Simulation summary

Ru2AlGe in P4/mmm was studied in r2SCAN, where its states at the Fermi level equals 0.42 per eV per atom.
Within r2SCAN, Ca$_{2}$ScRh$_{7}$As$_{3}$ in I$\bar{4}$m2 is found to have a mean Bader basin volume (Ca) of 12.9 Å³, a mean Bader basin volume (Sc) of 9.6 Å³, a mean Bader basin volume (Rh) of 19.2 Å³ and a mean Bader basin volume (As) of 18.3 Å³.
Within r2SCAN, AgGaO(SO$_{4}$) in C2/c is found to have an elastic constant (C46) of 1.6 GPa.
Within r2SCAN, La$_{2}$Pd$_{4}$Ge$_{3}$Sb in P$\bar{4}$m2 is found to have a states at the Fermi level of 0.58 per eV per atom.